DFT results

Calculations on the O atom (of those within 4 Å) whose 1s level changes most at an O vacancy (charge +2) in amorphous indium-gallium oxide (2:1 In:Ga) with r²SCAN ΔSCF (remark: not checked against measurements; a learned potential made the glass; without the cell's charged background, about 0.2 eV higher per unit of positive charge; some sites aren't minima in HSE06; some sites include a lasting rearrangement of the glass) yield a mean O 1s binding-energy shift of the 6 sites coordinated by 3 In and 1 Ga, referenced to the mean for O in the defect-free film of 0.13 eV and a mean O 1s binding-energy shift of the 4 sites coordinated by 1 In and 2 Ga, referenced to the mean for O in the defect-free film of 0.65 eV.
With ωB97X-D3(BJ), we obtain for the gas-phase protolysis TiCp(OH)Cl2 + H2O → TiCp(OH)2Cl + HCl a Ti-O distance (new bond, first product) of 1.79 Å, a Mayer bond index for the Ti-O bond formed in the first product of 1.15, a Hirshfeld atomic charge of titanium in product 1 of 0.47 e, a r_H–Cl (new bond in product 2) of 1.28 Å and a Mayer bond order of the new H-Cl bond in the second product of 0.99.
Calculations on an In atom (neighbours O at 2.04, 2.04, 2.10, 2.20 and 2.59 Å; nearest metal Zn at 3.00 Å; 2.74 Å from the defect) at an O vacancy (charge +2; the missing O was bonded to 4 In; nearest metals In at 2.6 Å, In at 2.7 Å, In at 2.7 Å, In at 2.8 Å and Zn at 3.4 Å) in amorphous indium-zinc oxide (1:1 In:Zn) with HSE06 on r²SCAN geometries (remark: such values missed their lab check, which had only other elements; a learned potential made the glass; includes a lasting rearrangement of the glass) yield a ¹¹⁵In quadrupolar coupling constant C_Q of 321 MHz and an asymmetry parameter η of the electric field gradient tensor of 0.46.
Calculations on a lead-on-cadmium substitution (PbCd) in CdTe (net spin 1 μB at charge +1 and 0 μB at charge 0) with HSE06 hybrid DFT yield a ΔQ in the one-dimensional configuration coordinate diagram (+1/0) of 3.14 amu^½ Å and a maximum atomic displacement between charge states +1 and 0 of 0.10 Å.
With r2SCAN meta-GGA, we obtain for an ordered alloy with Ge substituting for 1 of 8 Ga atoms in GaN (P6₃mc) (wurtzite structure, neutral Ga7GeN8 cell of symmetry P3m1, in tension along [0001], other stresses relaxed) (remark: run without spin, though a magnetic state lies lower at the highest stress) a transverse strain ε_[2-1-10] under an applied tensile strain of 11.9% of -1.9 %, a transverse strain ε_[2-1-10] under an applied tensile strain of 12.5% of -2.0 %, a transverse strain ε_[2-1-10] under an applied tensile strain of 13.1% of -2.0 %, a transverse strain ε_[2-1-10] under an applied tensile strain of 13.8% of -2.0 %, a transverse strain ε_[2-1-10] under an applied tensile strain of 14.4% of -2.0 % and a transverse strain ε_[2-1-10] under an applied tensile strain of 15% of -2.0 %.
Calculations on Cd on W's site in WO3 (P21/c) with r2SCAN meta-GGA yield an on-site magnetic moment of Cd in the +4 charge state, integrated over the PAW sphere of 0.01 Bohr magnetons, an on-site magnetic moment of Cd in the +3 charge state, integrated over the PAW sphere of 0.00 Bohr magnetons and an on-site magnetic moment of Cd in the +1 charge state, integrated over the PAW sphere of 0.02 Bohr magnetons.
Calculations on the reaction Si-O + NH3 → Si-NH2 + H-O of one molecule with one Si-O bond in amorphous SiO₂ (densified) (at one 1.62 Å bond picked as typical, with the attacked Si bonded to 4 O, and the leaving O to 2 Si at an angle of 137° to the bond) with r²SCAN+rVV10 (remark: barely checked against measurements; the glass is a bond-switching model; other bonds change too; probably about 0.2 eV too low, to judge by coupled cluster on molecules; includes the molecule's move from another atom, where it may react more easily; the attacked bond doesn't fully break) yield an energy barrier relative to the most stable pre-reaction complex at the bond of 2.35 eV.
Calculations on Mo at the Rh(111)/TaN(0001) coincidence interface with Ta-terminated WC-type TaN (one solute atom per 1.00 nm², matched at 16:13 surface cells, rotated by 13.9°, TaN strained by 1.5% and 1.5%) with RPBE (remark: the same calculation in r2SCAN missed its lab check; an idealized interface, with no sites tried inside the TaN; the conductor would break within itself first) yield a change in Griffith work of interfacial separation per solute atom (Rice-Wang, negative if embrittling), solute on the rhodium fracture surface of -0.44 eV.
With r²SCAN+rVV10, we obtain for the etch step (*Ge)2(*GeH)Ge• + CF3I(g) → (*Ge)2(*GeH)GeI + CF3(g) (the dangling bond taking I from CF3I) on H-terminated Ge(100)-(2×1) (one H per dimer atom) (1.28 nm² cell) (remark: not checked against measurements) an initial-state adsorption energy Ead (negative for binding) of -0.49 eV, a reaction energy ΔEr (free reactants → free products) of -0.43 eV, a reaction energy before product desorption (relative to isolated reactants) of -0.56 eV and a desorption energy of the gas-phase product of 0.13 eV.
With DFT (PBEsol), we obtain for the band of the O-H stretch of OH bonded to Ga (mixed with the O-H stretch of OH bonded to In and Zr; one mode per cell) at the reacting site after the step O-ZrCl3* + H2O → O-ZrCl2(OH)* + HCl (earlier: ZrCl4 binds at O-H and loses Cl as HCl) on amorphous InGaZnO4 with 6.9 OH per nm² (1.2 nm² cell) (remark: one small patch, and a learned potential made the glass; other bonds also changed, which the equation doesn't show; the product may have lower forms) an average bond length for the stretching mode of 0.972 Å.
Calculations on an In atom (neighbours O at 2.12, 2.18, 2.21, 2.23, 2.24 and 2.31 Å; nearest metal Ga at 3.11 Å) in amorphous In-Ga-Zn oxide (In:Ga:Zn = 2:1:2) (defect-free, quenched sample 6) with HSE06 ΔSCF on r²SCAN geometries (remark: not checked against measurements; a learned potential made the glass) yield an EB(In 3d) − ⟨EB(In 3d, defect-free film)⟩ of 0.13 eV.
With optB86b-vdW on r²SCAN geometries, we obtain for substitutional palladium (PdHf) in Hf (P6₃/mmc) (remark: not checked against measurements) a dissolution energy of Pd, referenced to bulk Pd of -0.61 eV.
With r2SCAN meta-GGA, we obtain for an O atom (bonded to 3 Ga at 1.82 to 1.93 Å) in amorphous gallium-zinc oxide (5:1 Ga:Zn) (defect-free, quenched sample 8) (remark: such values missed their lab check; a learned potential made the glass) an oxygen-17 quadrupolar coupling C_Q of 5.50 MHz and an asymmetry parameter η of the electric field gradient tensor of 0.26.
Calculations on an O atom (bonded to 3 Ga; 2.55 Å from the defect) at an O vacancy holding one H (charge -1; as H on metal; the missing O was bonded to 3 Ga; nearest metals Ga at 1.6 Å, Ga at 1.9 Å, Ga at 2.1 Å, Ga at 3.2 Å and Ga at 3.4 Å) in Ga₂O₃ in the amorphous phase with LAK on r²SCAN geometries (remark: such values missed their lab check; a learned potential made the glass; metals trap two of the electrons) yield an oxygen-17 quadrupolar coupling C_Q of 5.74 MHz.
With r2SCAN meta-GGA, we obtain for an O atom (bonded to 2 In and 1 Ga; 2.83 Å from the defect) at an O vacancy holding two H (charge 0; as two H on metals; the missing O was bonded to 2 In and 2 Ga; nearest metals Ga at 2.2 Å, Ga at 2.2 Å, In at 2.3 Å, In at 2.8 Å and In at 3.4 Å) in amorphous indium-gallium oxide (1:1 In:Ga) (remark: not checked against measurements; a learned potential made the glass; with the core hole its sign may differ) an initial-state oxygen 1s core-electron binding energy minus its mean value in the film without defects of -0.32 eV and a defect-induced initial-state shift in the O 1s binding energy of the same atom of -0.12 eV.
Calculations on HfS₂ in space group P-3m1 doped to 1.7×10²¹ cm⁻³ with Re on the Hf sublattice (11.1% of sites) (bulk layered crystal, periodic array of neutral dopants, at the undoped r2SCAN+rVV10 lattice, no spin-orbit coupling) with r²SCAN on r²SCAN+rVV10 geometries (remark: not checked against measurements; other states lie between the host-like edges) yield a calculated change in Eg with doping (host-like valence edge to host-like conduction edge) of -0.025 eV.
Calculations on a single tungsten adatom on aluminum (111) subjected to 1.5% in-plane biaxial compression with transition-state theory on r²SCAN+rVV10 (remark: not checked against measurements; the adatom is metastable, as it's lower once it enters or rearranges the surface; the prefactor is assumed, and may be tenfold off) yield an exchange rate per path with a surface atom at 25 °C of 3000 s⁻¹, an exchange rate per path with a surface atom at 100 °C of 280000 s⁻¹, an exchange rate per path with a surface atom at 250 °C of 5.4e+07 s⁻¹ and an exchange rate per path with a surface atom at 400 °C of 1.1e+09 s⁻¹.
With HSE06 (relaxed in HSE06), we obtain for H_i in amorphous SnO₂ (156-atom sample no. 4) (remark: a learned potential made the glass; not checked against measurements; the RPA puts such levels lower in energy) a (+1/-1) transition level below the conduction band minimum (most stable site for each charge state, hydride only for charge -1) of -1.13 eV and a trap depth below EC of the (+1/-1) level, with the energetically preferred site taken for each charge of -0.51 eV.
Calculations on diffusion of the interstitial C along the coincidence interface of tetragonal MoSi2(110) with Si-terminated 3C-SiC(111) (matched at 4:9 surface cells, rotated by 0.1°, SiC strained by -2% and -2.3%) with RPBE (remark: the same calculation in r2SCAN missed its lab check; an idealized interface) yield a segregation energy relative to the same defect in bulk MoSi₂ (negative = favourable) of -4.14 eV.
With RPBE//rev-vdW-DF2, we obtain for the (CH₃)₃CN-elimination step of adsorbed Mo((CH₃)₃CN)2(N(CH₃)₂)2 on Mo(321) at an B areal density of 16.2 nm⁻², yielding Mo((CH₃)₃CN)(N(CH₃)₂)2* and (CH₃)₃CN* (1.67 nm² cell) (remark: an adsorbed state may be short-lived; the barrier may be far too high, as the path may not begin at the reactant's lowest pose; the surface itself rearranges; only an estimate, as no saddle converged) an ETS − EIS, with the adsorbed reactant as initial state of 1.01 eV.
Calculations on a zirconium-on-lanthanum substitution (ZrLa) in hexagonal La₂O₃ (P-3m1) (charge 0, spin 1/2, about Cs symmetry, nucleus: Zr with 5 O at 2.06 to 2.17 Å, part of the defect and with the most spin) with HSE06 hybrid DFT (remark: this charge is never the stable one) yield an integrated spin magnetization in the atom's Voronoi volume of 0.318 electrons, a PAW-sphere s spin population of the atom of 0.029 electrons, a p-projected spin magnetization within the atom's PAW sphere of 0.002 electrons, a d contribution to the site's PAW-sphere spin magnetisation of 0.175 electrons and a f component of the site's PAW-sphere spin magnetisation of 0.001 electrons.
With PBEsol at r²SCAN's lattice, we obtain for S on Zn's site in zinc-blende ZnS (F-43m) (charge +2, Cs symmetry) (remark: the structure may be metastable in r2SCAN; the ground state's spin is unsure; the defect has a further local mode, which wasn't calculated) a d_min(S–S) at the defect (cell of 64 lattice sites, single k-point) of 1.991 Å.
Calculations on Lu on Hf's site next to Ti on Hf's site in monoclinic HfO2 (P21/c) (charge +2, spin 3/2, about C1 symmetry, nucleus: O with 2 Hf at 2.12 to 2.23 Å and 1 Lu at 2.29 Å, 5.08 Å from the atom with the most spin) with PBEsol on HSE06 geometries yield an isotropic ¹⁷O hyperfine constant A_iso of -6.44 MHz, an A_dip(¹⁷O) (A∥ = A_iso + 2A_dip) of -22.4 MHz, a CQ(¹⁷O) of -6.95 MHz and an integrated spin magnetization in the atom's Voronoi volume of 0.501 electrons.
With RPBE, we obtain for one zinc atom adsorbed on the bare (001) face of β-phase Mo₂N (unreacted with the surface) (remark: the same calculation in r2SCAN+rVV10 missed its lab check) an adatom binding energy Eb, free-atom reference (positive = bound) of 0.83 eV.
With RPBE at r²SCAN's lattice, we obtain for Si on Zn's site next to Sn on Zn's site in wurtzite ZnO (P63mc) (charge +2, Cs symmetry, local vibrational mode: the 3rd highest of 6) (remark: its lab check passed, but had no case like this) a vibrational frequency in the harmonic approximation of 815 cm-1.
With PBEsol ΔSCF on HSE06 geometries, we obtain for an O atom (bonded to 1 N at 1.54 Å and 2 Al at 1.77 to 1.84 Å; bonded to the added N; 5.1 Å into the amorphous Al2O3 from the interface) at an O vacancy with added N (charge +1; 5.3 Å into the amorphous Al2O3 from the interface) in a stack of a-Al₂O₃/a-InGaZn₄O₇ stack (remark: atoms' shifts narrowly missed their lab check; one small model of the interface; a final state kept from drawing electrons into an empty level) a defect-induced shift in the O 1s binding energy of the same atom of 2.19 eV, a contribution of initial-state effects to the oxygen 1s XPS shift compared with the same atom without the defect of 2.52 eV and a screening part of the defect-induced O 1s core-level shift (same atom, with vs. without the defect) of -0.33 eV.
Calculations on interstitial He in NbAl3 (I4/mmm) (under 1 bar of He, if no compound forms) with r2SCAN meta-GGA (remark: not checked against measurements) yield a base-10 logarithm of the solid solubility of helium at 100 °C in atoms per matrix atom of -60.0, a base-10 logarithm of the solid solubility of helium at 400 °C in atoms per matrix atom of -36.3 and a base-10 logarithm of the solid solubility of helium at 800 °C in atoms per matrix atom of -25.2.
Calculations on the reaction Cu(iPr-amd)* → Cu(CH3CH(CH2)NC(CH3)NCH(CH3)CH3)* + H* on Al-terminated θ-CuAl2(001) precovered with 1.1 iPr-amd per nm² (1.83 nm² cell, iPr-amd: N,N'-diisopropylacetamidinate) with r²SCAN+rVV10//rev-vdW-DF2 (remark: the same calculation in rev-vdW-DF2 missed its lab check on clean surfaces' barriers) yield an ETS − EIS, with the adsorbed reactant as initial state of 1.64 eV, an ETS relative to the gas-phase reactant of -3.14 eV and a TS energy shift, covered minus clean surface, gas-referenced of 0.07 eV.
With HSE06 ΔSCF on r²SCAN geometries, we obtain for the zinc-titanium pair (ZnAl–TiAl) in AlN (charge 0, atom: Ti with 4 N at 1.87 to 1.94 Å, part of the defect) (remark: such values missed their lab check, which had only other elements) a Ti 2p core-level shift with respect to Ti_Al in the +1 charge state of -0.69 eV.
With r2SCAN meta-GGA, we obtain for a suspended (111)-oriented film, 1.85 nm in thickness, of AlSc (Pm-3m) (19 atomic layers, both faces Al-terminated) a N(EF) of 0.440 states/(eV atom).
Calculations on the aqueous oxidation of the Si-Si bond of SiH(SiH3)2-SiH3 (a cluster model of silicon) by HO2⁻ (2 further explicit waters, etchant at 1 mol/L, an alternative to the lowest path found, multistep oxidation) with PBE0-D3(BJ)/SMD//B3LYP-D4 (remark: this method missed its lab check) yield a ΔG‡ at 25 °C (maximum rise in G from the reactants or any prior minimum) of 52.6 kJ mol⁻¹.
With r2SCAN meta-GGA, we obtain for H diffusion along the Σ5(210)[001] symmetric tilt GB in bcc Nb (remark: this method missed its lab check) an E_seg relative to the most stable bulk Nb site (negative = bound) of -0.03 eV.